DFT results

Al(100) slab, initially bare, with Br surface coverage of 12.6 atoms per square nanometre, reaction 1/2 Br2(g) → Br(surface), surface area of 1.27 nm² per cell / rev-vdW-DF2//r2SCAN+rVV10 (remark: r2SCAN+rVV10 missed its lab check; a rebuilt layer, which a real surface needn't reach) / integral reaction energy at this coverage, averaged from zero coverage: -1.78 eV / mean reaction energy between 9.4 nm⁻² and this coverage: -1.66 eV
diamond(111), with one H on each top C atom, after adsorbing 18.3 O per nm², reaction H2O(g) → O(surface) + H2(g), 0.88 nm² cell / rev-vdW-DF2//r2SCAN+rVV10 (remark: r2SCAN+rVV10 missed its lab check on metals) / integral reaction energy at this coverage, averaged from zero coverage: 0.96 eV
Ge(110), with one H on each top Ge atom, after adsorbing 8.8 H per nm², reaction H(g) → H(surface), 1.36 nm² cell / rev-vdW-DF2//r2SCAN+rVV10 (remark: r2SCAN+rVV10 missed its lab check on metals; a rebuilt layer, which a real surface needn't reach) / integral reaction energy at this coverage, averaged from zero coverage: -2.21 eV
S adsorbed on clean ZrN(100), coverage 2.4 nm⁻², reaction S(g) → S(surface), surface area of 0.84 nm² per cell / RPBE//r2SCAN+rVV10 (remark: not checked against measurements) / integral reaction energy at this coverage, averaged from zero coverage: -4.17 eV
HBr-covered tetragonal SrTiO3(001), SrO-terminated, at 2.5 HBr per nm², starting from the bare surface, reaction HBr(g) → HBr(surface, split or whole), surface area of 1.21 nm² per cell / RPA@PBEsol//r2SCAN+rVV10 (remark: not checked against measurements) / integral reaction energy at this coverage, averaged from zero coverage: -2.42 eV
Ir(111) slab, initially bare, with O surface coverage of 11.8 atoms per square nanometre, reaction H2O(g) → O(surface) + H2(g), surface area of 0.76 nm² per cell / rev-vdW-DF2//r2SCAN+rVV10 (remark: r2SCAN+rVV10 missed its lab check; a rebuilt layer, which a real surface needn't reach) / integral reaction energy at this coverage, averaged from zero coverage: 0.99 eV
initially clean GaAs(110) with 4.4 adsorbed HCl molecules per nm², reaction HCl(g) → HCl(surface, split or whole), surface area of 1.35 nm² per cell / HSE06//r2SCAN+rVV10 (remark: r2SCAN+rVV10 missed its lab check on metals) / integral reaction energy at this coverage, averaged from zero coverage: -1.22 eV / mean reaction energy between 2.2 nm⁻² and this coverage: -1.29 eV
4H-SiC(11-20) with 22.4 F per nm² adsorbed onto the initially bare surface, reaction 1/2 F2(g) → F(surface), surface area of 1.07 nm² per cell / r2SCAN+rVV10 (remark: this method missed its lab check on metals; a rebuilt layer, which a real surface needn't reach) / integral reaction energy at this coverage, averaged from zero coverage: -4.22 eV / mean reaction energy between 18.7 nm⁻² and this coverage: -4.06 eV
W(110) slab, initially bare, with I surface coverage of 1.2 atoms per square nanometre, reaction 1/2 I2(g) → I(surface), surface area of 0.85 nm² per cell / rev-vdW-DF2//r2SCAN+rVV10 (remark: r2SCAN+rVV10 missed its lab check) / integral reaction energy at this coverage, averaged from zero coverage: -2.49 eV
initially bare Ru(10-10), after adsorbing 2.2 Cl per nm², reaction HCl(g) → Cl(surface) + 1/2 H2(g), 0.92 nm² cell / RPBE//r2SCAN+rVV10 (remark: r2SCAN+rVV10 missed its lab check; its electronic state is in doubt; r2SCAN+rVV10's magnetism here may be an artefact) / integral reaction energy at this coverage, averaged from zero coverage: -1.31 eV
Si(110), with one H on each top Si atom, after replacing 0.8 H per nm² by I, reaction H(surface) + HI(g) → I(surface) + H2(g), 1.25 nm² cell / rev-vdW-DF2//r2SCAN+rVV10 (remark: r2SCAN+rVV10 missed its lab check on metals) / integral reaction energy at this coverage, averaged from zero coverage: -0.88 eV
GaN(0001), with three F for every four top Ga atoms, after adsorbing 5.7 HF per nm², reaction HF(g) → HF(surface, split or whole), 1.05 nm² cell / HSE06//r2SCAN+rVV10 (remark: not checked against measurements; a rebuilt layer, which a real surface needn't reach; the polar slab has an unscreened field) / integral reaction energy at this coverage, averaged from zero coverage: -1.17 eV / mean reaction energy between 3.8 nm⁻² and this coverage: -0.88 eV
Pd(100) slab, initially bare, with Cl surface coverage of 13.2 atoms per square nanometre, reaction HCl(g) → Cl(surface) + 1/2 H2(g), surface area of 1.21 nm² per cell / RPBE//r2SCAN+rVV10 (remark: r2SCAN+rVV10 missed its lab check; a rebuilt layer, which a real surface needn't reach; its electronic state is in doubt; r2SCAN+rVV10's magnetism here may be an artefact) / integral reaction energy at this coverage, averaged from zero coverage: 0.11 eV